Al4As2NP [Pmm2] | r2SCAN+rVV10 | density of states within about 0.2 eV of the Fermi level: 0.164 states/eV per atom
Hf2MoSi4Ti [Pm], -1% (001) biaxial strain | DFT (PBE) | density of states within about 0.2 eV of the Fermi level: 0.517 states/eV per atom | energy relative to the unstrained cell: 2.682 meV/atom | mean in-plane stress, positive in tension: -2.667 GPa
Ru3PtPdSi5 [P4mm] | DFT (r2SCAN) (remark: doubtful) | density of states within about 0.2 eV of the Fermi level: 0.219 states/eV per atom
Cu2PdH2 [I4/mmm] | rSCAN | density of states within about 0.2 eV of the Fermi level: 0.212 states/eV per atom
Pd4In [P-6m2] | DFT (PBE) | density of states within about 0.2 eV of the Fermi level: 1.203 states/eV per atom
CaMnPb2 [I-4m2], +2% (001) biaxial strain | DFT (PBE) | density of states within about 0.2 eV of the Fermi level: 0.780 states/eV per atom | largest spin moment on one atom: 3.733 μB | energy relative to the unstrained cell: 3.955 meV/atom | mean in-plane stress, positive in tension: 1.046 GPa
Ga2LaPt3 [P6/mmm] | WC | density of states within about 0.2 eV of the Fermi level: 0.357 states/eV per atom
Th2Ge [I4/mcm] | DFT (r2SCAN) | density of states within about 0.2 eV of the Fermi level: 0.614 states/eV per atom
Bi2O6ScTi [R3] | DFT (PBE) | density of states within about 0.2 eV of the Fermi level: 0.236 states/eV per atom
ordered Ga0.5Al0.5Sb [C2/m], +2% (001) biaxial strain | revPBE (remark: doubtful: the k-mesh, or the interpolation on it, may be too coarse) | density of states within about 0.2 eV of the Fermi level: 0.366 states/eV per atom | mean Fermi velocity: 9.325 10⁵ m/s
CaP4Pd4Zr [C2/m], +1% (100) biaxial strain | LAK | density of states within about 0.2 eV of the Fermi level: 0.302 states/eV per atom
AgAuCu2 [P3m1], +1.2% (10-10) biaxial strain | PW91 | density of states within about 0.2 eV of the Fermi level: 0.292 states/eV per atom | mean Fermi velocity: 11.24 10⁵ m/s
In2B2PSb3 [P3m1] | DFT (PBEsol) | density of states within about 0.2 eV of the Fermi level: 0.193 states/eV per atom
HfMo3N4 [P-3m1], -3% biaxial strain in the (0001) plane | DFT (r2SCAN) | density of states within about 0.2 eV of the Fermi level: 0.336 states/eV per atom | energy relative to the unstrained cell: 37.19 meV/atom | mean in-plane stress, positive in tension: -20.40 GPa
MnP-type IrSi [Pnma], under 2.5 GPa | DFT (r2SCAN) | density of states within about 0.2 eV of the Fermi level: 0.345 states/eV per atom
Ba2BiNbO6 [P4/mmm], under 2 GPa | DFT (LDA) | density of states within about 0.2 eV of the Fermi level: 0.120 states/eV per atom